Task: estimate the optB88-vdW result for InAlO3 (R32).
Answer: conduction-band effective mass 0.25 m_e

Task: estimate the r2SCAN meta-GGA result for Ti4PdPt3Sn4 (P-43m).
Answer: calculated E_g 0.84 eV